Computed values

Calculations on a neutral Ti vacancy (3-fold site) in Ti3InN2 in P63/mmc (48-atom cell) with DFT-PBEsol yield a density of states within about 0.4 eV of the Fermi level of 0.478 states/eV per atom. Calculations on LiSnAs in R-3m with DFT (LDA) yield a calculated gap between filled and empty levels of 0.000 eV. With DFT (r2SCAN), we obtain for the (1 0 0) surface plane of SrMgAgSn2 in I-4m2 (11.5 Å thick layer) a work function of 3.73 eV. Calculations on the (1 1 0) surface plane of Ta2Ru3IrAl2 in P4mm (10.8 Å thick layer) with mBEEF yield a density of states within about 0.2 eV of the Fermi level of 0.335 states/eV per atom. With DFT (LDA), we obtain for NbW3Si8 in P4/mmm a density of states within about 0.4 eV of the Fermi level of 0.204 states/eV per atom. Calculations on HfRhPdSn in F-43m with optB86b-vdW yield a density of states within about 0.4 eV of the Fermi level of 0.586 states/eV per atom. Calculations on Ti5Pt4Pd in P4/mmm with PET-OMat-S (machine-learned potential) yield a shear modulus (Hill average) of 75.87 GPa, a Young's modulus (Hill average) of 199.1 GPa, an elastic constant C11 of 280.2 GPa, an elastic constant C12 of 105.4 GPa, an elastic constant C13 of 129.0 GPa and an elastic constant C33 of 304.7 GPa. With OFR2, we obtain for a N-on-O substitution (NO) (next to 2 As and 1 Ru) in RuAsO4 in I4_1md (1/16 substitution) (remark: doubtful: it includes the strain energy of another functional's geometry) a substitution energy of 2.34 eV. Calculations on a S-on-C substitution (SC) in Ti2AlC MAX phase (1/8 substitution) with vdW-DF2 (remark: doubtful: it includes the strain energy of another functional's geometry) yield a substitution energy of 0.30 eV. Calculations on a sheet of TiSn2TaS8 in P2/m (3 layers) with rev-vdW-DF2 yield a density of states within about 0.2 eV of the Fermi level of 0.193 states/eV per atom. Calculations on the (11-20) surface plane of Sc2SnN in R-3m (8.2 Å thick layer) with hybrid DFT (HSE06) yield a work function of 3.26 eV. With hybrid DFT (HSE06), we obtain for the (0 0 1) surface plane of CrSbS3 (chromium antimony trisulfide) in Pnma (12.5 Å thick layer) an ionization potential of 5.84 eV. Calculations on TaIrCuNi3 in R3m with DFT-PBEsol yield an energy of formation of -0.27 eV per atom. Calculations on a Mn-on-Fe substitution (MnFe) in FeCo3Ga2 in P4/mmm (1/4 substitution) with DFT (r2SCAN) (remark: doubtful: the cells may be in different spin or electronic states, so their differences needn't come from the stated change) yield a density of states within about 0.4 eV of the Fermi level of 0.348 states/eV per atom, a spin polarisation near the Fermi level of 8.37 % and a net spin moment of the cell of 19.81 μB. Calculations on CsCdN3O6 in R3 with DFT (r2SCAN) yield a calculated widest gap near the Fermi level of 2.809 eV and a calculated gap between filled and empty levels of 2.809 eV. With DFT (r2SCAN), we obtain for the (0 1 0) surface plane of Cu2SiSeTe2 in Cmc2_1 (10.5 Å thick layer) a surface energy of 0.23 J/m². Calculations on Pd4Ni5 in I4/mmm with PET-OMat-S (machine-learned potential) yield a shear modulus (Hill average) of 68.02 GPa, a Young's modulus (Hill average) of 181.1 GPa, an elastic constant C11 of 291.6 GPa, an elastic constant C12 of 95.34 GPa, an elastic constant C13 of 150.2 GPa and an elastic constant C33 of 237.2 GPa. With r2SCAN+rVV10, we obtain for a Ge-on-P substitution (GeP) in dugganite-type Pb3Mn3P2TeO14 (1/4 substitution) (remark: not the ground state) a net spin moment of the cell of 29 μB and a largest spin moment on one atom of 4.252 μB. With BLYP, we obtain for a neutral B-on-Ru antisite in LaRuCoB2 in I-4m2 (25-atom cell, from the pure elements) (remark: doubtful: it includes the strain energy of another functional's geometry) a defect formation energy of 2.13 eV. With vdW-DF-cx, we obtain for the neutral Mo self-interstitial (Mo_i) in V2ReMoS8 in Pmm2 (24-site supercell) a density of states within about 0.4 eV of the Fermi level of 0.352 states/eV per atom, a spin polarisation near the Fermi level of -9.40 %, a net spin moment of the cell of 3.003 μB and a largest spin moment on one atom of 1.965 μB. With DFT (r2SCAN), we obtain for a Si-on-Al substitution (SiAl) in TaRuCoAl in F-43m (1/8 substitution) a lattice constant a of 6.054 Å, a mean distance from the doped site to its 8 nearest neighbours of 2.595 Å and a change in volume per atom of -0.317 %. With DFT-PBEsol, we obtain for the (0 1 0) surface plane of NiCuAl in Cmcm (5.9 Å thick layer) a work function of 4.64 eV. Calculations on TiTe2 in P63mc with r2SCAN+D3(BJ) yield a density of states within about 0.4 eV of the Fermi level of 0.434 states/eV per atom. With DFT (LDA), we obtain for Ir2Ni4GaSi in P-4m2 a density of states within about 0.4 eV of the Fermi level of 1.116 states/eV per atom, a spin polarisation near the Fermi level of -12.09 % and a largest spin moment on one atom of 0.320 μB. Calculations on the (0 1 0) surface plane of MgZn2Se2Te in Cm (6.2 Å thick layer) with DFT (LDA) yield an electron affinity of 3.87 eV. Calculations on a (001) film of Ni5GeAs2 (~11 Å thick, indexed on the ordered crystal's axes) with DFT-PBEsol yield a calculated band gap of 0.00 eV. With hybrid DFT (HSE06), we obtain for Cl substituting for S (site 2 of 3) in InGaS3 in P61 (1 in 18) a substitution energy of 0.61 eV. Calculations on InGa4PN3Sb in Cm with DFT (r2SCAN) yield an energy of mixing from InGa4P4Sb and InGa4N4Sb in the Cm structure of 73.46 meV/atom. Calculations on a neutral Ag-on-Al antisite defect (AgAl) (next to 4 Ag, 4 Al and 4 Mn) in Mn2AgAl3 in P4/mmm (24-atom cell, μi = μi(pure element)) with r2SCAN+rVV10 (remark: doubtful: it includes the strain energy of another functional's geometry) yield a defect formation energy of 0.64 eV. Calculations on Cd4HgS4Te in Imm2 with DFT (r2SCAN) yield an energy of formation of -0.63 eV per atom. With hybrid DFT (HSE06), we obtain for the (1 1 0) surface plane of Fe2PtPdNi2 in P4/mmm (5.6 Å thick layer) a calculated band gap of 0.00 eV. With DFT (r2SCAN), we obtain for the (0 1 0) surface plane of In2AlBSb4 in Cm (6.4 Å thick layer) a work function of 4.87 eV.